Calculated properties

Li2NbO3 in C2/m was studied in DD-r2SCANH, where its theoretical widest gap near the Fermi level equals 2.565 eV and its theoretical gap between filled and empty levels equals 2.232 eV.

Mn_Cu in L12 Au₃Cu (x_Mn = 25%) was studied in r2SCAN+rVV10, where its density of states within about 0.4 eV of the Fermi level equals 0.293 states/eV per atom, its spin polarisation near the Fermi level equals -10.35 %, its net spin moment of the cell equals 4.756 μB and its largest spin moment on one atom equals 4.444 μB.

Vac_Ir× (next to 10 Ir and 2 Nb) in NbIr₇ in Fm3̄m (Nb-rich environment, 32 atoms per supercell) was studied in r2SCAN+SOC (remark: doubtful: it includes the strain energy of another functional's geometry), where its formation energy equals 1.84 eV.

CuZrF₆ (copper(II) hexafluorozirconate) in C2/m was studied in r2SCAN, where its volume equals 15.9 Å³ per atom.

Pb_Si× (site 4 of 5) in PbSi₅Ge₆ in P3m1 (36-atom host supercell, chemical potentials taken from the elemental phases) was studied in MACE-MPA-0 (machine-learned potential) (remark: doubtful: the cell's symmetry or starting geometry may have kept it from a lower structure), where its formation energy equals 0.90 eV.

A (110)-oriented surface of VO₂ (vanadium(IV) oxide) in Cmcm (14.0 Å slab) was studied in r2SCAN, where its ionization energy equals 4.41 eV.

Within PET-OMat-S (machine-learned potential), Mg₂Au₄CuSn in R3̄m is found to have a lowest optical phonon at the zone centre (negative if imaginary) of 40.16 cm⁻¹.

Within SCAN, GaAl₂N₂As in P3m1 is found to have a density of states within about 0.4 eV of the Fermi level of 0.114 states/eV per atom.

Within MACE-MPA-0 (machine-learned potential), TlIn4I5 in Immm is found to have a formation energy of -0.64 eV per atom.

Within HSE06, Ba₂LaRuS₂O₄ in I4/mmm (remark: not the ground state) is found to have a magnetic moment of 0.30 μB per atom.

Within r2SCAN, a (010)-oriented surface of YbBr₂ (ytterbium dibromide) in Pbcn (8.1 Å slab) is found to have an ionization energy of 3.35 eV.

A freestanding sheet of Ta₂MoS₅Se in Cm (1-layer slab) was studied in LDA (remark: doubtful), where its work function equals 6.06 eV.

Within PBEsol, a neutral Sn interstitial in ZrSn2O6 in P-31m (27-atom cell) is found to have a theoretical widest gap near the Fermi level of 1.421 eV and a theoretical gap between filled and empty levels of 0.780 eV.

SnGe2C4Si in I-4 was studied in vdW-DF3-opt1 (remark: doubtful: it includes the strain energy of another functional's geometry), where its formation energy equals 0.34 eV per atom.

In_Au (site 1 of 3) in BaAu₃Ge in P4/nmm (x_In = 16.7%) was studied in HSE06, where its density of states within about 0.4 eV of the Fermi level equals 0.367 states/eV per atom.

Within rMS-RPBEl, Mg2ScCu9 in C2/m is found to have a density of states within about 0.4 eV of the Fermi level of 0.464 states/eV per atom.